Relaxed structures from a DFT study of Al on Si's site at the Si core of the Lomer edge dislocation in SiC (F-43m)

They can include metastable forms and reference structures, such as a clean host or a free molecule. Learned potentials proposed many of the starting structures, and made any amorphous part.

The defect in the dipole's cell (AlC280Si279, charge -1), relaxed in r2SCAN:
560
Lattice="15.3561 -15.482 -1.5404 15.3562 15.482 1.5401 0 0 12.3218" pbc="T T T"
Si 15.314 -13.822 0
C 13.916 -12.654 0
C 16.968 -12.725 0
Si 15.746 -9.397 0
Si 18.826 -9.442 0
Si 12.736 -9.319 -0.001
Si 9.728 -9.203 0
C 20.431 -8.352 0
C 14.277 -8.265 0
C 17.313 -8.304 0
C 8.187 -8.193 0
C 11.272 -8.208 -0.001
Si 6.659 -5.159 0.012
Si 9.716 -5.159 0.012
Si 12.729 -5.069 0
Si 15.729 -4.989 0
Si 18.819 -4.948 0
Si 21.966 -4.879 0
Si 25.122 -4.88 0
C 5.178 -4.058 0.001
C 11.197 -4.058 0.001
C 14.166 -3.908 0.001
C 17.216 -3.861 0
C 20.339 -3.791 0
C 26.748 -3.791 0
C 23.544 -3.692 0
Si 7.036 -1.041 -0.014
Si 9.34 -1.042 -0.014
Si 4.181 -0.68 -0.004
Si 12.194 -0.68 -0.004
Si 1.126 -0.585 -0.001
Si 15.248 -0.585 -0.001
Si 18.354 -0.516 0
Si 28.733 -0.516 0
Si 21.55 -0.364 0
Si 25.538 -0.364 0
C 8.187 -4.222 0.077
C 15.068 -14.908 1.54
Si 14.074 -11.565 1.54
Si 17.123 -11.633 1.54
C 18.758 -10.558 1.541
C 15.664 -10.49 1.54
C 12.678 -10.376 1.54
Si 8.187 -7.18 1.542
Si 11.275 -7.191 1.544
Si 14.286 -7.195 1.54
Si 17.323 -7.192 1.54
Si 20.434 -7.204 1.54
Si 23.543 -7.208 1.54
C 6.63 -6.19 1.55
C 9.745 -6.19 1.55
C 12.779 -6.12 1.541
C 15.788 -6.083 1.541
C 18.867 -6.074 1.54
C 21.988 -6.035 1.54
Si 8.187 -3.182 1.546
Si 5.258 -3.015 1.538
Si 11.117 -3.015 1.537
Si 14.036 -2.822 1.539
Si 17.093 -2.759 1.54
Si 20.255 -2.666 1.54
Si 26.833 -2.666 1.54
Si 23.544 -2.537 1.54
C 6.774 -2.044 1.542
C 9.601 -2.045 1.541
C 3.93 -1.759 1.54
C 12.444 -1.758 1.54
C 15.463 -1.672 1.54
C 18.558 -1.612 1.54
C 28.529 -1.612 1.54
C 21.771 -1.48 1.54
C 25.317 -1.48 1.54
Si 6.23 1.437 1.541
Si 10.144 1.436 1.54
Si 3.048 1.596 1.54
Si 13.327 1.596 1.54
Si 16.417 1.66 1.54
Si 19.438 1.758 1.54
Si 27.649 1.758 1.54
Si 22.255 2.086 1.54
Si 24.832 2.086 1.54
C 8.187 2.414 1.542
C 4.776 2.66 1.543
C 11.599 2.66 1.543
C 14.763 2.756 1.541
C 17.815 2.828 1.54
C 20.701 3.047 1.54
C 26.386 3.047 1.54
C 23.544 3.322 1.54
Si 6.621 5.944 1.54
Si 9.754 5.944 1.54
Si 12.904 6.039 1.54
Si 15.985 6.085 1.54
Si 18.994 6.163 1.54
Si 22.003 6.279 1.54
C 8.187 7.111 1.54
C 11.3 7.13 1.54
C 14.418 7.178 1.54
C 17.454 7.217 1.54
C 20.459 7.274 1.54
Si 19.002 10.413 1.54
Si 12.912 10.534 1.541
Si 16.002 10.493 1.541
C 14.515 11.621 1.54
C 17.564 11.574 1.541
Si 15.315 -13.822 3.08
C 13.917 -12.655 3.08
C 16.968 -12.726 3.08
Si 15.747 -9.397 3.081
Si 18.826 -9.441 3.081
Si 12.739 -9.323 3.082
Si 9.729 -9.207 3.081
C 20.431 -8.352 3.081
C 14.278 -8.266 3.081
C 17.313 -8.304 3.081
C 8.187 -8.199 3.082
C 11.275 -8.215 3.083
Si 6.652 -5.163 3.081
Si 9.723 -5.163 3.081
Si 12.73 -5.071 3.08
Si 15.728 -4.988 3.08
Si 18.818 -4.948 3.081
Si 21.965 -4.879 3.081
Si 25.122 -4.879 3.081
C 8.187 -4.176 3.093
C 5.179 -4.058 3.081
C 11.196 -4.058 3.081
C 14.163 -3.907 3.081
C 17.214 -3.86 3.081
C 20.339 -3.791 3.081
C 26.749 -3.791 3.081
C 23.544 -3.692 3.081
Si 7.038 -1.038 3.078
Si 9.337 -1.039 3.077
Si 4.18 -0.678 3.079
Si 12.194 -0.679 3.079
Si 1.128 -0.584 3.08
Si 15.247 -0.584 3.08
Si 18.353 -0.516 3.08
Si 28.734 -0.516 3.08
Si 21.549 -0.364 3.08
Si 25.538 -0.364 3.08
C 5.896 0.38 3.082
C 10.479 0.38 3.081
C 2.799 0.514 3.081
C 13.576 0.514 3.08
C 16.663 0.574 3.08
C 19.76 0.671 3.08
C 27.327 0.672 3.08
C 22.725 1.068 3.08
C 24.362 1.068 3.08
Si 8.187 3.576 3.08
Si 4.905 3.762 3.081
Si 11.469 3.762 3.081
Si 14.608 3.849 3.081
Si 17.657 3.916 3.08
Si 20.609 4.101 3.08
Si 26.478 4.101 3.08
Si 23.544 4.289 3.08
C 6.595 4.785 3.081
C 9.779 4.785 3.081
C 12.972 4.923 3.081
C 16.067 4.992 3.081
C 19.052 5.106 3.08
C 22.013 5.269 3.08
C 25.074 5.269 3.08
Si 11.297 8.278 3.081
Si 14.408 8.289 3.081
Si 17.445 8.287 3.081
Si 20.456 8.291 3.085
C 9.743 9.447 3.081
C 12.864 9.407 3.081
C 15.943 9.399 3.081
C 18.952 9.362 3.081
Si 14.638 12.723 3.08
Si 17.695 12.66 3.079
C 16.267 13.81 3.081
C 15.068 -14.908 4.621
Si 14.075 -11.567 4.621
Si 17.123 -11.633 4.621
C 18.758 -10.559 4.62
C 15.665 -10.491 4.621
C 12.68 -10.38 4.621
Si 8.187 -7.184 4.621
Si 11.272 -7.189 4.621
Si 14.285 -7.196 4.621
Si 17.323 -7.192 4.621
Si 20.434 -7.203 4.621
Si 23.543 -7.208 4.621
C 6.638 -6.181 4.621
C 9.736 -6.181 4.621
C 12.778 -6.119 4.621
C 15.787 -6.082 4.621
C 18.866 -6.074 4.621
C 21.988 -6.035 4.621
Si 8.187 -3.173 4.621
Si 5.255 -3.016 4.621
Si 11.12 -3.016 4.621
Si 14.036 -2.822 4.621
Si 17.093 -2.759 4.621
Si 20.254 -2.666 4.621
Si 26.833 -2.666 4.621
Si 23.544 -2.537 4.621
C 6.772 -2.043 4.621
C 9.603 -2.044 4.621
C 3.93 -1.758 4.621
C 12.444 -1.758 4.621
C 15.463 -1.671 4.621
C 18.558 -1.612 4.621
C 28.529 -1.612 4.621
C 21.77 -1.48 4.621
C 25.317 -1.48 4.621
Si 6.232 1.434 4.621
Si 10.142 1.434 4.621
Si 3.048 1.596 4.621
Si 13.326 1.596 4.621
Si 16.416 1.66 4.62
Si 19.438 1.757 4.621
Si 27.649 1.758 4.62
Si 22.255 2.086 4.62
Si 24.832 2.086 4.62
C 8.187 2.412 4.621
C 4.778 2.658 4.621
C 11.597 2.657 4.621
C 14.762 2.756 4.621
C 17.814 2.827 4.62
C 20.7 3.046 4.62
C 26.387 3.046 4.62
C 23.544 3.321 4.62
Si 6.621 5.945 4.621
Si 9.754 5.945 4.621
Si 12.905 6.04 4.621
Si 15.984 6.084 4.621
Si 18.992 6.159 4.622
Si 22.001 6.275 4.621
C 8.187 7.112 4.621
C 11.3 7.13 4.621
C 14.418 7.178 4.621
C 17.453 7.216 4.621
C 20.455 7.267 4.624
Si 19 10.411 4.62
Si 12.913 10.534 4.621
Si 16.003 10.493 4.621
C 14.517 11.622 4.621
C 17.568 11.575 4.621
C 8.187 -4.176 6.148
Si 15.315 -13.822 6.162
C 13.917 -12.655 6.162
C 16.968 -12.726 6.161
Si 15.747 -9.398 6.161
Si 18.827 -9.442 6.161
Si 12.739 -9.323 6.16
Si 9.729 -9.207 6.161
C 20.431 -8.352 6.161
C 14.278 -8.266 6.161
C 17.313 -8.304 6.161
C 8.187 -8.199 6.16
C 11.275 -8.215 6.158
Si 6.652 -5.163 6.161
Si 9.723 -5.163 6.16
Si 12.73 -5.071 6.162
Si 15.728 -4.988 6.161
Si 18.818 -4.948 6.161
Si 21.965 -4.879 6.161
Si 25.122 -4.879 6.161
C 5.179 -4.058 6.161
C 11.196 -4.058 6.16
C 14.163 -3.907 6.161
C 17.214 -3.86 6.161
C 20.339 -3.791 6.161
C 26.749 -3.791 6.161
C 23.544 -3.692 6.161
Si 7.038 -1.038 6.165
Si 9.337 -1.039 6.164
Si 4.18 -0.678 6.163
Si 12.194 -0.679 6.162
Si 1.128 -0.584 6.162
Si 15.247 -0.584 6.162
Si 18.353 -0.516 6.161
Si 28.734 -0.516 6.161
Si 21.549 -0.364 6.161
Si 25.538 -0.364 6.161
C 5.896 0.38 6.16
C 10.479 0.38 6.16
C 2.799 0.514 6.161
C 13.576 0.514 6.161
C 16.663 0.574 6.161
C 19.76 0.672 6.161
C 27.327 0.672 6.161
C 22.725 1.068 6.161
C 24.362 1.068 6.161
Si 8.187 3.576 6.161
Si 4.905 3.762 6.161
Si 11.469 3.762 6.16
Si 14.608 3.849 6.161
Si 17.656 3.915 6.161
Si 20.608 4.099 6.161
Si 26.479 4.099 6.161
Si 23.544 4.288 6.161
C 6.595 4.785 6.161
C 9.779 4.785 6.161
C 12.972 4.923 6.16
C 16.066 4.991 6.161
C 19.05 5.102 6.161
C 22.012 5.266 6.161
C 25.075 5.266 6.161
Si 11.297 8.278 6.161
Si 14.408 8.29 6.161
Si 17.446 8.286 6.161
Si 20.459 8.292 6.161
C 9.743 9.447 6.161
C 12.865 9.407 6.161
C 15.944 9.4 6.161
C 18.953 9.363 6.161
Si 14.638 12.723 6.161
Si 17.694 12.66 6.161
C 16.268 13.811 6.161
C 15.066 -14.908 7.701
Si 14.074 -11.565 7.702
Si 17.123 -11.633 7.701
C 18.758 -10.559 7.701
C 15.664 -10.49 7.701
C 12.678 -10.376 7.702
Si 8.187 -7.18 7.699
Si 11.275 -7.191 7.697
Si 14.286 -7.196 7.701
Si 17.324 -7.192 7.701
Si 20.434 -7.204 7.701
Si 23.543 -7.208 7.701
C 6.63 -6.19 7.692
C 9.745 -6.19 7.692
C 12.779 -6.12 7.701
C 15.788 -6.083 7.701
C 18.867 -6.075 7.701
C 21.988 -6.035 7.701
Si 8.187 -3.182 7.696
Si 5.258 -3.015 7.705
Si 11.117 -3.015 7.704
Si 14.036 -2.822 7.703
Si 17.093 -2.759 7.702
Si 20.255 -2.666 7.701
Si 26.833 -2.666 7.701
Si 23.544 -2.537 7.701
C 6.774 -2.044 7.701
C 9.602 -2.044 7.7
C 3.93 -1.758 7.702
C 12.444 -1.758 7.701
C 15.463 -1.671 7.701
C 18.558 -1.612 7.701
C 28.529 -1.612 7.701
C 21.771 -1.48 7.701
C 25.317 -1.48 7.701
Si 6.23 1.437 7.701
Si 10.144 1.436 7.701
Si 3.048 1.596 7.702
Si 13.326 1.596 7.702
Si 16.416 1.66 7.702
Si 19.438 1.758 7.702
Si 27.649 1.758 7.702
Si 22.255 2.086 7.702
Si 24.832 2.086 7.702
C 8.187 2.414 7.7
C 4.776 2.66 7.699
C 11.598 2.66 7.699
C 14.763 2.756 7.701
C 17.814 2.827 7.702
C 20.7 3.047 7.702
C 26.387 3.046 7.702
C 23.544 3.321 7.702
Si 6.621 5.944 7.702
Si 9.754 5.944 7.702
Si 12.904 6.039 7.701
Si 15.984 6.084 7.701
Si 18.992 6.159 7.7
Si 22.001 6.275 7.701
C 8.187 7.111 7.701
C 11.299 7.13 7.701
C 14.417 7.177 7.701
C 17.453 7.216 7.701
C 20.455 7.267 7.699
Si 19 10.411 7.702
Si 12.913 10.534 7.702
Si 16.003 10.493 7.702
C 14.517 11.622 7.701
C 17.568 11.575 7.701
Si 15.314 -13.822 9.242
C 13.916 -12.654 9.242
C 16.967 -12.726 9.242
Si 15.746 -9.397 9.242
Si 18.826 -9.443 9.241
Si 12.736 -9.319 9.242
Si 9.728 -9.203 9.242
C 20.431 -8.352 9.241
C 14.277 -8.265 9.242
C 17.313 -8.304 9.241
C 8.187 -8.193 9.242
C 11.272 -8.208 9.242
Si 6.659 -5.159 9.23
Si 9.716 -5.159 9.23
Si 12.729 -5.069 9.242
Si 15.729 -4.989 9.241
Si 18.819 -4.948 9.241
Si 21.966 -4.879 9.241
Si 25.122 -4.88 9.241
C 8.187 -4.222 9.165
C 5.178 -4.058 9.241
C 11.197 -4.058 9.241
C 14.166 -3.908 9.241
C 17.216 -3.861 9.241
C 20.339 -3.791 9.241
C 26.748 -3.791 9.241
C 23.544 -3.692 9.241
Si 4.181 -0.68 9.246
Si 12.194 -0.68 9.246
Si 1.126 -0.585 9.243
Si 15.248 -0.585 9.243
Si 18.354 -0.516 9.242
Si 28.733 -0.516 9.242
Si 21.55 -0.364 9.242
Si 25.538 -0.364 9.242
C 5.895 0.387 9.233
C 10.479 0.387 9.233
C 2.798 0.514 9.241
C 13.577 0.514 9.241
C 16.664 0.574 9.242
C 19.761 0.672 9.242
C 27.326 0.672 9.242
C 22.725 1.068 9.242
C 24.362 1.068 9.242
Si 8.187 3.574 9.242
Si 4.906 3.76 9.242
Si 11.469 3.76 9.242
Si 14.608 3.849 9.242
Si 17.657 3.916 9.242
Si 20.609 4.101 9.242
Si 26.478 4.101 9.242
Si 23.544 4.289 9.242
C 6.595 4.785 9.242
C 9.78 4.784 9.242
C 12.972 4.922 9.241
C 16.067 4.991 9.242
C 19.052 5.106 9.242
C 22.013 5.269 9.242
C 25.074 5.269 9.242
Si 11.297 8.278 9.242
Si 14.407 8.289 9.241
Si 17.445 8.286 9.242
Si 20.456 8.291 9.238
C 9.743 9.447 9.241
C 12.864 9.407 9.242
C 15.942 9.399 9.241
C 18.952 9.362 9.241
Si 14.638 12.723 9.242
Si 17.695 12.66 9.243
C 16.267 13.811 9.242
Si 7.036 -1.042 9.256
Si 9.34 -1.042 9.255
C 15.066 -14.908 10.782
Si 14.073 -11.565 10.782
Si 17.122 -11.633 10.782
C 18.758 -10.559 10.782
C 15.664 -10.49 10.782
C 12.678 -10.376 10.782
Si 8.187 -7.172 10.782
Si 11.268 -7.181 10.782
Si 14.284 -7.194 10.782
Si 17.323 -7.192 10.782
Si 20.434 -7.204 10.782
Si 23.543 -7.208 10.782
C 6.64 -6.172 10.782
C 9.735 -6.172 10.782
C 12.778 -6.118 10.782
C 15.788 -6.083 10.782
C 18.867 -6.075 10.782
C 21.988 -6.035 10.782
Al 8.188 -3.195 10.782
Si 5.256 -3.004 10.782
Si 11.119 -3.004 10.782
Si 14.046 -2.822 10.782
Si 17.098 -2.759 10.782
Si 20.256 -2.666 10.782
Si 26.831 -2.666 10.782
Si 23.544 -2.536 10.782
C 6.716 -1.992 10.782
C 9.659 -1.993 10.781
C 3.906 -1.763 10.782
C 12.469 -1.763 10.782
C 15.474 -1.673 10.782
C 18.562 -1.613 10.782
C 28.525 -1.613 10.782
C 21.772 -1.48 10.782
C 25.316 -1.481 10.782
Si 6.23 1.43 10.782
Si 10.144 1.43 10.782
Si 3.048 1.596 10.782
Si 13.327 1.595 10.782
Si 16.417 1.66 10.782
Si 19.438 1.758 10.782
Si 27.649 1.758 10.782
Si 22.255 2.086 10.782
Si 24.832 2.086 10.782
C 8.187 2.412 10.782
C 4.776 2.657 10.782
C 11.598 2.657 10.782
C 14.763 2.756 10.782
C 17.815 2.828 10.782
C 20.701 3.047 10.782
C 26.386 3.047 10.782
C 23.544 3.322 10.782
Si 6.621 5.944 10.782
Si 9.754 5.944 10.782
Si 12.904 6.039 10.782
Si 15.985 6.085 10.782
Si 18.994 6.163 10.782
Si 22.003 6.279 10.782
C 8.187 7.111 10.782
C 11.3 7.13 10.782
C 14.418 7.177 10.782
C 17.454 7.217 10.782
C 20.459 7.274 10.782
Si 19.002 10.413 10.782
Si 12.912 10.534 10.782
Si 16.002 10.493 10.782
C 14.515 11.621 10.782
C 17.564 11.574 10.781
C 5.895 0.387 12.331
C 10.479 0.387 12.33
C 2.797 0.514 12.322
C 13.577 0.514 12.322
C 16.665 0.574 12.322
C 19.761 0.672 12.322
C 27.326 0.672 12.322
C 22.725 1.068 12.322
C 24.362 1.068 12.322
Si 8.187 3.574 12.322
Si 4.905 3.76 12.322
Si 11.469 3.76 12.322
Si 14.608 3.849 12.322
Si 17.658 3.917 12.322
Si 20.609 4.101 12.322
Si 26.478 4.101 12.322
Si 23.544 4.29 12.322
C 6.595 4.785 12.322
C 9.78 4.784 12.322
C 12.972 4.922 12.322
C 16.067 4.992 12.322
C 19.053 5.106 12.322
C 22.013 5.27 12.322
C 25.074 5.27 12.322
Si 11.297 8.278 12.322
Si 14.408 8.289 12.322
Si 17.447 8.288 12.322
Si 20.463 8.301 12.322
C 9.743 9.447 12.322
C 12.864 9.407 12.322
C 15.943 9.399 12.322
C 18.953 9.364 12.322
Si 14.633 12.723 12.322
Si 17.685 12.66 12.322
C 16.257 13.809 12.322
